Simulation summary

gas-phase ligand-exchange reaction ReF6 + AlCl3 → ReClF5 + AlCl2F; transition-state theory with Eckart tunneling on PW6B95-D3(BJ)//ωB97X-D3(BJ) (remark: not checked against measurements; overstated, as the saddle lies below the reactants; strong spin-orbit coupling is left out); log10 k_HPL at 100 °C (k in cm³/molecule/s) -14.1; log10 k_HPL at 200 °C (k in cm³/molecule/s) -14.3; log10 k_HPL at 300 °C (k in cm³/molecule/s) -14.4; log10 k_HPL at 400 °C (k in cm³/molecule/s) -14.5
CuI + N2O → CuOI + N2 (O transfer, gas phase); transition-state theory with Eckart tunneling on r2SCAN-D4//ωB97X-D3(BJ) (remark: the same calculation in ωB97M-V missed its lab check on rates; spin-contaminated; a lower saddle may exist; needs a change of spin, so may be far slower; a far lower saddle may exist); log10 k (k in cm³ molecule⁻¹ s⁻¹, 100 °C, singlet path, high-pressure limit) -20.2; log10 k (k in cm³ molecule⁻¹ s⁻¹, 200 °C, singlet path, high-pressure limit) -18.5; log10 k (k in cm³ molecule⁻¹ s⁻¹, 300 °C, singlet path, high-pressure limit) -17.3; log10 k (k in cm³ molecule⁻¹ s⁻¹, 400 °C, singlet path, high-pressure limit) -16.5
gas-phase protolytic ligand exchange between GaF3 and CH3C(O)OH forming Ga(CH3C(O)O)F2 and HF; transition-state theory with Eckart tunneling on PW6B95-D3(BJ)//ωB97X-D3(BJ) (remark: the same calculation in ωB97M-V missed its lab check on rates; in ωB97M-V at 300 °C it's limited by collisions, so only an upper bound; overstated, as the saddle lies below the reactants); log10 k_HPL at 100 °C (k in cm³/molecule/s) -9.5; log10 k_HPL at 200 °C (k in cm³/molecule/s) -9.4; log10 k_HPL at 300 °C (k in cm³/molecule/s) -9.4; log10 k_HPL at 400 °C (k in cm³/molecule/s) -9.5
protonolysis reaction SiH(CH3)3(g) + HBr(g) → SiHBr(CH3)2(g) + CH4(g); transition-state theory with Eckart tunneling on r2SCAN-D4//ωB97X-D3(BJ) (remark: the same calculation in ωB97M-V missed its lab check on rates); log10 k_HPL at 100 °C (k in cm³/molecule/s) -30.6; log10 k_HPL at 200 °C (k in cm³/molecule/s) -26.9; log10 k_HPL at 300 °C (k in cm³/molecule/s) -24.4; log10 k_HPL at 400 °C (k in cm³/molecule/s) -22.7